Relaxed structures from a DFT study of an N vacancy near the interface of Si3N4 on GaN(1-100)

They can include metastable forms and reference structures, such as a clean host or a free molecule. Learned potentials proposed many of the starting structures, and made any amorphous part.

A periodic cell (Ga80H18N149Si50, charge -1), relaxed in r2SCAN:
297
Lattice="12.7344 0 0 0 10.3688 0 -0.7444 -0.0573 24.4299" pbc="T T T"
H 7.709 9.893 0.003
Ga 4.656 2.388 0.45
Ga 10.925 2.42 0.526
Ga 7.75 2.537 0.507
N 4.555 4.448 0.528
N 1.39 9.603 0.63
Ga 1.432 2.517 0.673
N 1.281 4.565 0.702
N 7.683 4.563 0.694
N 10.827 9.661 0.708
N 10.825 4.449 0.775
Ga 1.255 7.68 0.914
Ga 4.536 7.717 0.935
Ga 7.707 7.672 0.941
Ga 10.816 7.703 0.922
N 4.697 9.652 0.873
N 7.75 9.619 0.985
Ga 12.509 10.331 1.525
N 3.069 1.914 1.608
N 9.322 1.927 1.583
N 12.526 1.913 1.593
N 6.209 1.953 1.61
Ga 2.941 5.117 1.574
Ga 3 10.322 1.642
Ga 6.104 5.099 1.68
Ga 9.265 5.107 1.74
Ga 12.429 5.129 1.704
Ga 9.34 10.357 1.74
Ga 6.195 0.018 1.794
N 6.094 7.036 1.835
N 2.894 7.067 1.758
N 9.266 7.048 1.882
N 12.398 7.086 1.856
Ga 3.009 2.545 3.449
Ga 12.509 2.531 3.449
N 2.962 4.5 3.445
N 12.513 9.708 3.436
Ga 9.329 2.539 3.457
Ga 6.163 2.55 3.467
N 6.12 4.492 3.514
N 12.485 4.483 3.53
N 2.96 9.686 3.483
N 9.295 4.48 3.56
Ga 2.925 7.723 3.569
Ga 6.121 7.732 3.614
Ga 9.3 7.735 3.644
Ga 12.464 7.751 3.621
N 6.154 9.692 3.595
N 9.343 9.696 3.564
N 1.391 1.923 4.384
N 4.575 1.917 4.424
N 7.746 1.919 4.427
N 10.925 1.915 4.412
Ga 1.364 5.132 4.407
Ga 4.528 5.143 4.427
Ga 1.362 10.339 4.386
Ga 4.539 10.336 4.443
Ga 10.95 10.336 4.429
Ga 7.708 5.14 4.464
Ga 10.9 5.133 4.464
N 1.342 7.09 4.487
N 4.514 7.095 4.496
N 7.701 7.09 4.533
N 10.89 7.087 4.54
Ga 7.751 10.34 4.472
Ga 1.383 2.555 6.24
N 1.37 9.696 6.236
Ga 10.93 2.549 6.266
Ga 4.566 2.564 6.266
Ga 7.744 2.56 6.274
N 1.38 4.507 6.261
N 4.55 4.516 6.274
N 7.718 4.507 6.298
N 10.908 4.498 6.304
Ga 1.359 7.738 6.304
Ga 4.536 7.746 6.317
Ga 7.715 7.743 6.342
Ga 10.901 7.734 6.346
N 4.539 9.701 6.275
N 7.747 9.696 6.291
N 10.947 9.692 6.272
Ga 6.144 -0.018 7.167
N -0.2 1.915 7.194
N 2.97 1.93 7.193
N 6.151 1.937 7.216
N 9.34 1.919 7.202
Ga -0.216 5.133 7.195
Ga 9.309 5.138 7.227
Ga 2.964 5.152 7.204
Ga 6.134 5.156 7.223
N 2.947 7.105 7.225
N 6.121 7.11 7.248
N 12.506 7.088 7.223
Ga -0.198 10.33 7.192
Ga 2.946 10.344 7.179
Ga 9.348 10.334 7.176
N 9.301 7.091 7.25
Ga 2.985 2.585 9.035
N -0.204 4.488 9.033
Ga -0.24 7.727 9.045
Ga 2.955 7.757 9.046
N -0.18 9.682 9.029
N 2.962 9.712 9.013
N 6.152 9.725 8.979
N 9.345 9.681 8.987
Ga -0.188 2.537 9.051
Ga 6.165 2.594 9.069
Ga 9.347 2.554 9.053
N 2.99 4.533 9.052
N 6.147 4.537 9.063
N 9.295 4.501 9.066
Ga 9.286 7.728 9.079
Ga 6.133 7.77 9.077
Ga 4.568 0.036 9.872
Ga 7.757 -0.014 9.875
Ga 10.916 5.099 9.945
N 1.356 7.095 9.946
N 10.893 7.051 9.938
Ga 10.936 10.294 9.911
N 1.423 1.912 9.992
N 7.763 1.949 10
N 10.951 1.879 9.969
N 4.558 1.994 10.011
Ga 1.385 5.136 9.96
Ga 4.58 5.179 10.018
Ga 7.712 5.159 10.044
N 4.535 7.13 9.985
N 7.695 7.11 10.04
Ga 1.4 10.327 9.994
N 7.765 9.693 11.642
N 4.621 9.784 11.643
N 10.914 4.409 11.746
N 10.951 9.594 11.689
Ga 1.472 2.531 11.836
Ga 10.986 2.466 11.827
N 1.422 4.476 11.78
Ga 1.308 7.741 11.751
Ga 10.839 7.654 11.76
Ga 4.496 7.827 11.788
Ga 7.81 2.606 11.862
Ga 4.575 2.68 11.875
N 4.62 4.626 11.884
N 7.669 4.558 11.903
Ga 7.658 7.77 11.898
N 1.441 9.697 11.853
Ga 6.231 0.056 12.547
N 6.185 1.979 12.65
N -0.292 6.976 12.627
Ga 9.366 10.159 12.627
N -0.083 1.854 12.742
Ga -0.222 4.976 12.698
N 2.864 7.107 12.71
Ga 3.146 -0.028 12.77
N 9.393 1.749 12.784
Ga 9.346 4.976 12.782
Ga 2.954 5.173 12.772
N 9.28 6.959 12.767
Ga -0.221 10.253 12.751
N 6.011 7.379 12.937
N 3.051 1.935 12.977
Ga 6.134 5.311 13.05
H 6.176 2.154 13.657
N 3.854 9.176 14.144
H 11.963 9.896 14.132
Si 2.682 7.993 14.237
N 8.962 9.222 14.213
N -0.265 4.052 14.326
Si -0.283 7.451 14.293
N 9.321 3.907 14.357
N 3.189 4.351 14.421
Si 9.29 7.568 14.448
Si 5.465 8.568 14.368
N 6.372 9.989 14.374
Si 9.59 2.214 14.508
Si -0.082 2.389 14.452
N 1.074 8.481 14.609
Si 2.935 2.663 14.657
N 6.04 5.012 14.993
N 10.898 7.553 14.954
N 11.181 1.794 15.105
Si 7.878 10.075 15.193
N 1.425 2.135 15.382
N 0.31 6.316 15.401
Si 4.501 4.428 15.532
N 8.441 6.353 15.495
H 11.183 0.909 15.597
N 8.574 1.267 15.615
N 2.886 7.164 15.702
N 4.296 2.662 15.821
Si 9.214 4.713 15.846
Si -0.306 4.838 15.823
N 5.585 7.585 15.761
H 10.955 7.341 15.945
Si 6.781 6.324 16.051
Si 1.282 7.471 16.102
H 7.359 3.545 16.355
N 10.824 4.899 16.465
N 7.687 9.091 16.561
Si 4.207 7.124 16.705
H 6.711 8.86 16.714
N 8.252 3.608 16.844
N 2.258 0.132 16.907
H 1.725 4.806 16.942
N 4.287 5.376 16.99
Si 1.638 1.781 17.146
N 0.781 4.483 17.13
Si 8.665 1.943 17.293
Si 4.457 2.249 17.497
N 0.792 8.062 17.567
H 9.913 9.802 17.56
N 6.613 6.273 17.916
Si 1.052 9.761 17.855
N 12.063 10.017 17.91
N 4.808 0.603 18.04
Si 8.545 9.51 17.961
Si 10.88 5.423 18.067
N 3.851 8.111 18.09
Si 3.445 9.857 18.116
N 10.15 2.174 18.16
N 2.88 2.526 18.156
N 10.893 7.124 18.236
N 7.755 0.709 18.332
N 0.261 2.055 18.259
N 5.651 3.296 18.274
Si 5.385 5.086 18.269
Si 12.061 8.291 18.44
Si 11.489 1.115 18.674
Si 0.464 3.775 18.658
H 2.32 6.225 18.805
N 9.39 5.185 18.925
N 8.475 8.115 18.969
Si 6.225 0.278 19.057
N 11.706 4.373 19.125
Si 6.889 7.524 19.277
N 2.094 9.863 19.253
Si 10.145 3.555 19.434
Si 9.563 6.873 19.368
Si 3.392 7.008 19.407
N 6.051 9.003 19.408
N 4.715 5.826 19.713
Si 2.784 2.89 19.879
N 1.634 4.21 19.894
Si 5.88 2.748 19.954
H 7.721 4.239 20.028
N -0.209 8.456 20.061
H 5.342 8.927 20.134
N 10.945 0.56 20.314
N 4.362 3.237 20.528
Si 1.431 8.947 20.518
N 5.988 1.126 20.556
N 7.218 3.567 20.605
N 2.762 7.818 20.813
H 12.069 3.318 20.898
N 2.032 1.855 20.992
N 9.97 6.903 20.998
N 6.874 7.2 20.992
Si 4.703 4.792 21.116
Si 11.802 9.628 21.142
H 10.658 6.178 21.218
H 2.548 1.03 21.256
H 7.058 6.244 21.264
Si 10.331 1.938 21.451
Si 1.713 4.972 21.463
N 11.958 2.583 21.592
N 0.652 9.846 21.789
N 3.307 5.179 21.913
Si 8.139 2.921 22.003
Si 0.841 2.312 22.15
Si 5.823 0.951 22.342
N 1.126 6.383 22.362
Si 9.768 7.842 22.381
Si 6.917 8.229 22.449
H 11.552 3.905 22.452
Si 2.576 7.437 22.511
N 10.946 9.092 22.509
N 1.155 3.906 22.64
N 5.575 4.819 22.646
N 8.48 9.028 22.658
N 5.675 9.52 22.688
N 8.479 4.473 22.866
N 11.432 4.851 22.876
N 7.023 1.994 23.043
N 2.611 9.148 23.128
N 4.35 1.2 23.319
N 10.193 1.335 23.269
Si 0.297 5.185 23.426
Si 4.08 5.277 23.434
Si 1.151 10.082 23.385
Si 9.827 10.057 23.396
Si 7.012 5.248 23.483
Si 4.122 9.871 23.544
N 0.96 1.39 23.571
Si 9.936 5.133 23.589
N 6.9 6.959 23.632
N 9.863 6.808 23.719
N 3.732 6.912 23.672
H 0.004 6.817 24.089

A periodic cell (Ga80H18N149Si50, charge +1), relaxed in r2SCAN:
297
Lattice="12.7344 0 0 0 10.3688 0 -0.7444 -0.0573 24.4299" pbc="T T T"
H 7.729 9.89 0.002
Ga 4.689 2.399 0.452
Ga 7.791 2.531 0.489
N 4.577 4.453 0.513
Ga 10.946 2.413 0.576
N 1.415 9.61 0.617
Ga 1.447 2.526 0.657
N 1.293 4.569 0.693
N 7.703 4.553 0.667
N 10.844 9.64 0.731
N 10.841 4.43 0.77
Ga 1.272 7.685 0.917
Ga 4.562 7.718 0.923
Ga 7.722 7.664 0.945
Ga 10.829 7.683 0.95
N 4.732 9.659 0.863
N 7.773 9.61 0.982
Ga 12.536 10.32 1.543
N 3.087 1.914 1.577
N 9.342 1.913 1.578
N 12.548 1.903 1.588
N 6.247 1.953 1.59
Ga 2.955 5.119 1.571
Ga 3.031 10.321 1.642
Ga 6.123 5.096 1.674
Ga 9.276 5.098 1.744
Ga 12.45 5.123 1.713
N 2.914 7.071 1.738
Ga 6.224 0.016 1.799
N 6.11 7.031 1.827
Ga 9.352 10.343 1.759
N 9.275 7.034 1.888
N 12.419 7.081 1.857
Ga 3.022 2.541 3.437
N 2.974 4.496 3.433
N 12.528 9.699 3.436
Ga 6.182 2.546 3.461
Ga 9.34 2.53 3.467
Ga 12.524 2.524 3.457
N 6.135 4.486 3.502
N 12.495 4.474 3.528
N 2.976 9.682 3.473
N 9.306 4.469 3.556
Ga 2.94 7.718 3.563
Ga 6.133 7.725 3.613
Ga 12.478 7.743 3.629
N 6.169 9.686 3.591
N 9.355 9.685 3.571
Ga 9.308 7.725 3.654
N 1.407 1.917 4.376
N 4.588 1.913 4.407
N 7.758 1.91 4.423
N 10.939 1.906 4.41
Ga 1.377 5.125 4.407
Ga 4.54 5.136 4.422
Ga 1.379 10.333 4.387
Ga 4.554 10.331 4.44
Ga 10.963 10.327 4.435
Ga 7.717 5.133 4.465
Ga 10.91 5.124 4.468
N 1.359 7.083 4.48
N 4.525 7.089 4.487
N 7.709 7.081 4.533
N 10.902 7.078 4.538
Ga 7.761 10.331 4.479
Ga 1.391 2.549 6.238
N 1.377 9.689 6.232
Ga 10.937 2.542 6.268
Ga 4.573 2.558 6.257
Ga 7.75 2.553 6.275
N 1.384 4.5 6.258
N 4.556 4.509 6.266
N 7.725 4.499 6.297
N 10.913 4.49 6.304
Ga 1.367 7.731 6.301
Ga 4.543 7.74 6.311
Ga 7.721 7.735 6.343
Ga 10.907 7.727 6.347
N 4.546 9.695 6.269
N 7.754 9.688 6.294
N 10.954 9.684 6.273
N -0.193 1.909 7.194
N 2.978 1.924 7.187
N 6.155 1.93 7.212
N 9.346 1.912 7.203
Ga -0.212 5.126 7.196
Ga 2.97 5.146 7.199
Ga 6.139 5.15 7.219
Ga 9.313 5.132 7.226
N 2.954 7.099 7.219
N 6.126 7.103 7.245
N 12.513 7.081 7.22
Ga -0.191 10.324 7.189
Ga 2.953 10.339 7.174
Ga 6.149 10.345 7.164
Ga 9.355 10.327 7.176
N 9.307 7.084 7.25
Ga -0.188 2.533 9.049
Ga 2.985 2.58 9.029
N -0.21 4.484 9.04
N 2.989 4.528 9.05
Ga -0.239 7.722 9.038
Ga 2.956 7.753 9.036
N -0.18 9.678 9.029
N 2.962 9.708 9.009
N 6.154 9.72 8.979
N 9.348 9.677 8.99
Ga 9.347 2.549 9.05
Ga 6.163 2.589 9.062
N 6.149 4.531 9.063
N 9.294 4.496 9.071
Ga 9.287 7.724 9.075
Ga 6.133 7.766 9.069
Ga 4.567 0.033 9.862
Ga 7.758 -0.019 9.869
Ga 10.91 5.096 9.949
N 10.892 7.048 9.941
N 1.356 7.091 9.939
Ga 10.939 10.29 9.907
N 1.422 1.909 9.994
N 7.762 1.944 10.001
N 10.95 1.877 9.976
N 4.556 1.991 10.009
Ga 1.384 5.133 9.953
Ga 4.578 5.175 10.008
Ga 7.711 5.156 10.039
N 4.536 7.126 9.979
N 7.695 7.106 10.041
Ga 1.4 10.325 9.987
N 7.764 9.694 11.645
N 4.616 9.783 11.637
Ga 1.305 7.745 11.733
N 10.95 9.598 11.696
Ga 1.464 2.531 11.831
Ga 10.982 2.467 11.822
N 10.894 4.41 11.768
N 1.413 4.476 11.782
Ga 10.837 7.657 11.753
Ga 4.49 7.826 11.77
Ga 7.793 2.605 11.851
Ga 4.568 2.679 11.864
N 4.614 4.626 11.882
N 7.664 4.557 11.915
Ga 7.648 7.77 11.886
N 1.434 9.701 11.853
Ga 6.222 0.061 12.53
N 6.175 1.98 12.649
N -0.295 6.977 12.624
Ga 9.363 10.168 12.614
Ga -0.227 4.98 12.688
N 2.858 7.111 12.7
Ga 3.14 -0.023 12.757
N 9.383 1.763 12.804
N -0.094 1.862 12.756
Ga 9.327 4.974 12.792
Ga 2.949 5.177 12.76
N 9.272 6.961 12.779
Ga -0.222 10.257 12.751
N 6.003 7.38 12.936
N 3.04 1.938 12.979
Ga 6.122 5.309 13.035
H 6.164 2.157 13.656
N 3.847 9.186 14.141
H 11.961 9.93 14.144
Si 2.678 8.002 14.214
N 8.981 9.248 14.223
N -0.296 4.061 14.333
Si -0.279 7.46 14.279
Si 5.452 8.566 14.347
N 9.272 3.902 14.428
N 3.183 4.36 14.417
Si 9.298 7.592 14.434
N 6.363 9.986 14.36
Si 9.584 2.213 14.511
Si -0.096 2.398 14.456
Si 2.929 2.672 14.644
N 1.071 8.497 14.603
N 10.901 7.564 14.945
N 6.043 5.015 14.994
N 11.165 1.818 15.148
Si 7.854 10.059 15.171
N 1.411 2.165 15.396
N 0.313 6.334 15.401
Si 4.498 4.431 15.52
N 8.439 6.372 15.52
H 11.179 0.894 15.568
N 8.543 1.274 15.621
N 2.883 7.169 15.68
N 4.295 2.665 15.807
Si 9.246 4.802 15.836
Si -0.289 4.859 15.81
N 5.578 7.595 15.757
Si 6.754 6.325 16.027
H 10.964 7.486 15.954
Si 1.289 7.494 16.085
N 10.84 4.965 16.489
N 7.677 9.073 16.542
Si 4.192 7.13 16.686
H 6.701 8.825 16.685
N 2.279 0.15 16.898
H 1.679 4.853 17.034
N 4.267 5.383 16.983
Si 1.649 1.794 17.138
N 8.561 3.577 17.197
N 0.724 4.535 17.179
Si 8.644 1.745 17.295
Si 4.464 2.262 17.474
H 7.659 3.919 17.539
N 0.824 8.072 17.565
H 9.901 9.791 17.551
Si 1.097 9.768 17.85
N 6.617 6.252 17.905
Si 8.531 9.463 17.939
N 4.818 0.619 18.03
N 12.109 10.018 17.964
N 2.884 2.554 18.138
Si 10.984 5.603 18.062
N 3.85 8.113 18.076
Si 3.47 9.863 18.108
N 10.147 2.007 18.226
N 5.693 3.314 18.237
N 7.743 0.65 18.335
N 0.261 2.053 18.278
Si 5.358 5.102 18.258
N 10.897 7.255 18.251
Si 9.9 3.684 18.53
Si 12.134 8.328 18.482
Si 0.389 3.761 18.669
Si 11.566 1.067 18.781
N 9.378 5.338 18.812
H 2.329 6.227 18.838
N 11.537 4.277 19.026
N 8.44 8.137 18.992
Si 6.201 0.259 19.063
Si 6.858 7.511 19.287
N 2.127 9.877 19.251
Si 3.407 7.025 19.41
Si 9.56 6.95 19.381
N 6.014 8.992 19.412
N 4.734 5.841 19.719
Si 5.894 2.756 19.925
Si 2.756 2.916 19.854
N 1.56 4.225 19.888
H 7.679 4.367 20.118
N -0.136 8.395 20.095
H 5.338 8.919 20.171
N 10.989 0.466 20.391
N 6.018 1.142 20.537
N 4.363 3.241 20.466
N 7.283 3.533 20.54
Si 1.491 8.958 20.529
H 11.867 3.38 20.826
N 2.817 7.838 20.823
N 2.019 1.886 20.98
N 9.996 6.898 20.994
N 6.896 7.197 20.997
Si 4.679 4.777 21.105
H 10.67 6.154 21.197
Si 11.855 9.524 21.198
H 2.578 1.112 21.307
H 6.729 6.254 21.303
N 11.902 2.613 21.493
Si 1.693 4.997 21.464
Si 10.422 1.743 21.604
N 0.689 9.828 21.798
N 3.294 5.117 21.917
Si 8.194 2.972 21.957
Si 0.802 2.356 22.107
Si 5.879 0.957 22.327
H 11.545 3.961 22.421
N 1.154 6.416 22.368
Si 9.784 7.799 22.401
Si 2.597 7.48 22.523
Si 6.941 8.228 22.456
N 1.097 3.934 22.617
N 5.593 4.824 22.606
N 8.516 9.008 22.65
N 10.99 9.022 22.564
N 5.721 9.536 22.681
N 8.505 4.476 22.833
N 11.431 4.891 22.851
N 7.131 1.986 22.979
N 2.653 9.191 23.121
N 4.415 1.227 23.306
N 10.193 1.267 23.288
Si 0.294 5.226 23.437
Si 4.089 5.276 23.422
Si 9.847 9.979 23.438
Si 1.177 10.109 23.389
N 0.902 1.416 23.524
Si 7.026 5.247 23.47
Si 4.17 9.897 23.544
Si 9.947 5.123 23.599
N 3.761 6.917 23.647
N 6.906 6.955 23.628
N 9.842 6.787 23.745
H -0.019 6.798 24.103

A periodic cell (Ga80H18N149Si50, charge +1), relaxed in r2SCAN:
297
Lattice="12.7344 0 0 0 10.3688 0 -0.7444 -0.0573 24.4299" pbc="T T T"
H 7.675 9.952 0.004
Ga 4.632 2.394 0.471
Ga 10.902 2.486 0.477
N 4.581 4.445 0.536
Ga 7.715 2.602 0.576
N 1.388 9.608 0.621
N 10.809 9.771 0.625
Ga 1.434 2.528 0.658
N 10.801 4.499 0.739
N 1.275 4.581 0.697
N 7.669 4.67 0.733
Ga 1.253 7.692 0.904
Ga 4.542 7.734 0.915
Ga 10.814 7.788 0.905
N 4.708 9.682 0.877
Ga 7.684 7.786 1.02
N 7.74 9.71 0.993
N 12.496 1.947 1.526
N 9.317 1.993 1.539
Ga 12.505 10.362 1.505
N 3.055 1.929 1.609
N 6.188 1.998 1.623
Ga 2.932 5.134 1.582
Ga 9.344 0.053 1.73
Ga 6.086 5.155 1.739
Ga 12.423 5.167 1.694
N 2.9 7.084 1.729
Ga 2.995 10.336 1.652
Ga 6.181 0.063 1.827
Ga 9.278 5.184 1.768
N 12.383 7.129 1.829
N 6.084 7.086 1.86
N 9.273 7.126 1.872
Ga 12.496 2.559 3.425
N 2.958 4.521 3.438
N 12.501 9.739 3.404
Ga 2.997 2.567 3.457
Ga 6.146 2.584 3.498
Ga 9.326 2.583 3.46
N 6.113 4.521 3.538
N 12.473 4.511 3.504
N 2.956 9.702 3.477
N 9.342 9.742 3.541
N 9.293 4.522 3.555
Ga 2.923 7.74 3.562
Ga 6.107 7.768 3.648
Ga 12.46 7.78 3.61
N 6.148 9.726 3.607
Ga 9.303 7.78 3.657
Ga 1.352 -0.011 4.38
Ga 10.948 -0.003 4.425
N 1.371 1.943 4.359
N 4.56 1.938 4.426
N 10.92 1.945 4.389
N 7.746 1.95 4.413
Ga 1.354 5.152 4.404
Ga 7.752 0.002 4.479
Ga 4.513 5.165 4.45
Ga 7.707 5.173 4.483
Ga 10.902 5.163 4.473
N 1.335 7.11 4.466
N 4.5 7.116 4.499
N 7.703 7.122 4.529
N 10.891 7.117 4.529
Ga 4.527 10.357 4.458
Ga 1.371 2.567 6.235
N 1.371 4.52 6.248
N 1.362 9.709 6.221
Ga 4.556 2.578 6.278
Ga 7.741 2.578 6.281
Ga 10.926 2.566 6.263
N 4.54 4.528 6.28
N 7.716 4.524 6.3
N 10.904 4.515 6.297
Ga 1.352 7.75 6.298
Ga 4.526 7.761 6.329
Ga 10.899 7.752 6.348
N 4.532 9.714 6.277
N 7.746 9.714 6.285
N 10.942 9.71 6.258
Ga 7.714 7.761 6.351
Ga 2.935 -0.016 7.181
Ga 6.14 -0.007 7.17
N -0.208 1.925 7.184
N 2.956 1.939 7.184
N 6.147 1.947 7.21
N 9.338 1.931 7.194
Ga 12.513 5.144 7.199
Ga 2.952 5.161 7.21
Ga 6.129 5.168 7.231
Ga 9.308 5.151 7.234
N 2.935 7.114 7.22
N 6.117 7.121 7.243
N 9.301 7.103 7.246
N 12.502 7.098 7.215
Ga -0.204 10.34 7.19
Ga 9.347 10.347 7.178
Ga -0.195 2.538 9.05
Ga 2.976 2.586 9.035
N -0.211 4.489 9.03
Ga -0.245 7.728 9.043
Ga 2.946 7.759 9.047
N -0.185 9.684 9.022
N 2.956 9.714 9.009
N 6.15 9.727 8.977
N 9.342 9.684 8.984
Ga 6.161 2.596 9.071
Ga 9.343 2.556 9.054
N 2.98 4.534 9.051
N 6.144 4.538 9.063
N 9.293 4.503 9.066
Ga 9.284 7.73 9.081
Ga 6.13 7.773 9.078
Ga 4.564 0.034 9.872
Ga 7.755 -0.015 9.877
N 10.89 7.049 9.937
N 1.348 7.092 9.943
Ga 10.933 10.291 9.91
N 1.414 1.908 9.988
N 7.759 1.947 9.998
N 10.946 1.877 9.968
N 4.551 1.992 10.004
Ga 1.376 5.134 9.964
Ga 10.912 5.096 9.951
Ga 4.573 5.178 10.014
Ga 7.71 5.157 10.045
N 4.53 7.129 9.978
N 7.692 7.108 10.037
Ga 1.394 10.323 9.994
N 7.763 9.685 11.643
N 4.622 9.777 11.642
Ga 1.3 7.732 11.748
N 10.95 9.585 11.688
Ga 1.462 2.522 11.83
Ga 10.979 2.456 11.826
N 10.908 4.399 11.754
N 1.411 4.467 11.784
Ga 10.838 7.644 11.761
Ga 4.493 7.82 11.78
Ga 7.804 2.597 11.862
Ga 4.571 2.672 11.865
N 7.668 4.549 11.906
N 4.614 4.619 11.879
Ga 7.657 7.762 11.896
N 1.438 9.688 11.853
Ga 6.231 0.05 12.549
N 6.177 1.971 12.65
N -0.296 6.962 12.634
Ga 9.364 10.146 12.624
N -0.09 1.842 12.745
Ga -0.229 4.96 12.71
N 2.861 7.101 12.702
Ga -0.225 10.24 12.745
N 9.388 1.735 12.792
Ga 9.342 4.962 12.788
Ga 2.949 5.167 12.762
N 9.277 6.946 12.77
Ga 3.144 10.329 12.764
N 6.008 7.369 12.935
N 3.043 1.924 12.966
Ga 6.131 5.3 13.032
H 6.165 2.151 13.656
N 3.855 9.166 14.149
H 11.981 9.873 14.133
Si 2.683 7.981 14.227
N 8.98 9.209 14.22
N -0.289 4.028 14.347
Si -0.286 7.423 14.301
N 9.324 3.887 14.373
N 3.181 4.339 14.412
Si 9.296 7.551 14.447
Si 5.469 8.554 14.358
N 6.382 9.973 14.379
Si 9.594 2.194 14.511
Si -0.091 2.366 14.452
Si 2.928 2.65 14.631
N 1.073 8.447 14.624
N 6.043 4.99 14.984
N 10.897 7.514 14.973
N 11.18 1.766 15.124
Si 7.887 10.049 15.196
N 1.425 2.121 15.382
N 0.301 6.278 15.41
H 11.181 0.835 15.528
Si 4.499 4.41 15.508
N 8.452 6.326 15.504
N 8.588 1.241 15.637
N 2.897 7.129 15.681
N 4.296 2.636 15.787
Si -0.325 4.809 15.845
N 5.601 7.568 15.757
Si 9.214 4.686 15.858
Si 6.789 6.298 16.025
H 10.951 7.261 15.952
Si 1.294 7.422 16.089
H 7.368 3.517 16.418
N 10.813 4.836 16.525
N 7.702 9.062 16.567
Si 4.216 7.101 16.677
H 6.731 8.792 16.698
N 2.267 0.086 16.887
N 8.274 3.577 16.885
H 1.676 4.822 17.021
N 4.288 5.355 16.977
Si 1.657 1.733 17.118
N 0.734 4.48 17.192
Si 8.674 1.902 17.299
Si 4.461 2.212 17.443
N 0.824 7.99 17.574
H 9.933 9.754 17.593
Si 1.072 9.694 17.834
N 6.64 6.239 17.908
N 12.08 9.932 17.9
N 4.823 0.574 18.015
Si 8.559 9.459 17.964
N 2.894 2.49 18.139
Si 10.894 5.311 18.137
N 3.868 8.085 18.069
Si 3.46 9.827 18.089
N 0.287 1.992 18.248
N 10.148 2.113 18.246
N 5.661 3.266 18.209
Si 5.402 5.069 18.228
N 7.775 0.67 18.348
N 10.924 7.011 18.307
Si 12.098 8.198 18.451
Si 11.545 1.042 18.645
Si 0.47 3.701 18.689
H 2.326 6.2 18.84
Si 6.234 0.241 19.033
N 8.49 8.051 18.97
N 9.406 5.071 19.059
N 11.694 4.235 19.216
N 2.115 9.825 19.232
Si 6.892 7.487 19.276
Si 9.574 6.814 19.402
Si 3.414 7.001 19.386
N 6.06 8.973 19.409
Si 10.137 3.439 19.486
N 4.746 5.829 19.681
Si 5.858 2.718 19.852
Si 2.82 2.854 19.859
N 1.656 4.159 19.917
H 7.736 4.255 19.989
N -0.148 8.376 20.069
H 5.315 8.893 20.097
N 11.075 0.488 20.299
N 5.989 1.13 20.523
N 4.399 3.243 20.496
N 7.109 3.667 20.544
Si 1.491 8.913 20.511
N 2.838 7.807 20.819
H -0.529 3.399 20.941
N 2.172 1.811 21.028
Si 4.756 4.803 21.05
N 9.982 6.905 21.025
N 6.872 7.212 21.018
Si 11.88 9.545 21.138
H 10.693 6.206 21.259
H 7.233 6.315 21.318
H 2.814 1.13 21.409
Si 10.636 1.835 21.381
N -0.578 2.565 21.515
Si 1.786 4.945 21.482
N 0.707 9.787 21.794
N 3.399 5.11 21.93
Si 0.987 2.303 22.161
Si 7.278 3.533 22.233
Si 5.763 0.983 22.302
N 1.205 6.363 22.363
Si 9.772 7.885 22.371
Si 6.908 8.319 22.418
H 11.551 3.916 22.457
Si 2.64 7.433 22.515
N 10.953 9.132 22.496
N 5.744 4.753 22.623
N 8.482 9.082 22.6
N 1.222 3.905 22.682
N 5.676 9.588 22.671
N 8.385 4.67 22.879
N 11.438 4.86 22.851
N 10.055 1.442 23.038
N 6.912 2.1 23.044
N 2.644 9.111 23.161
N 4.305 1.226 23.299
Si 9.792 10.124 23.297
Si 0.328 5.194 23.428
Si 1.178 10.057 23.391
Si 4.119 5.229 23.454
N 1.002 1.368 23.568
Si 9.941 5.193 23.576
Si 7.016 5.496 23.625
N 3.83 6.882 23.648
Si 4.125 9.897 23.561
N 9.861 6.861 23.712
N 6.838 7.14 23.683
H 0.003 6.806 24.071
